DFT results

formula, case, functional, remark, shortest bond from adsorbate O to surface Y [Å], shortest bond from adsorbate C to surface O [Å], largest change in C-O bond length on adsorption [Å], largest change in C-C bond length on adsorption [Å], largest change in O-H bond length on adsorption [Å]
"acetic acid adsorbed on hydroxylated bixbyite Y2O3(111), with 3.1 bridging OH per nm²", "coverage 0.52 × 10¹⁴ cm⁻², molecular state", r2SCAN+rVV10, "at best metastable, as a reacted form is lower in r2SCAN+rVV10", 2.28, 1.42, 0.161, 0.023, -0.006